Calculations on Al$_{2}$BiInS$_{6}$ [C2/c, No. 15] with r2SCAN yield a 44 component of the elastic stiffness tensor in Voigt notation of 33.8 GPa, a 55 component of the elastic stiffness tensor in Voigt notation of 31.4 GPa, a 66 component of the elastic stiffness tensor in Voigt notation of 22.3 GPa, a 15 component of the elastic stiffness tensor in Voigt notation of 1.4 GPa, a 25 component of the elastic stiffness tensor in Voigt notation of 2.4 GPa and a 35 component of the elastic stiffness tensor in Voigt notation of -7.3 GPa.
With r2SCAN, we obtain for AsCaN [P2$_{1}$/m, No. 11] a 11 component of the elastic stiffness tensor in Voigt notation of 128 GPa, a 12 component of the elastic stiffness tensor in Voigt notation of 37.6 GPa, a 13 component of the elastic stiffness tensor in Voigt notation of 39.9 GPa, a 22 component of the elastic stiffness tensor in Voigt notation of 96.4 GPa, a 23 component of the elastic stiffness tensor in Voigt notation of 56.4 GPa and a 33 component of the elastic stiffness tensor in Voigt notation of 128 GPa.
With r²SCAN+rVV10, we obtain for C9H11NOS [P-1] a 11 component of the elastic stiffness tensor in Voigt notation of 15.2 GPa, a 12 component of the elastic stiffness tensor in Voigt notation of 9.7 GPa, a 13 component of the elastic stiffness tensor in Voigt notation of 9.3 GPa, a 22 component of the elastic stiffness tensor in Voigt notation of 13.3 GPa, a 23 component of the elastic stiffness tensor in Voigt notation of 5.5 GPa and a 33 component of the elastic stiffness tensor in Voigt notation of 29.8 GPa.
With r²SCAN+rVV10, we obtain for MgTe$_{3}$Zn$_{2}$ [Cc, No. 9] a 44 component of the elastic stiffness tensor in Voigt notation of 17.8 GPa, a 55 component of the elastic stiffness tensor in Voigt notation of 17.1 GPa, a 66 component of the elastic stiffness tensor in Voigt notation of 22.0 GPa, a 15 component of the elastic stiffness tensor in Voigt notation of 7.1 GPa, a 25 component of the elastic stiffness tensor in Voigt notation of -6.6 GPa and a 35 component of the elastic stiffness tensor in Voigt notation of -0.2 GPa.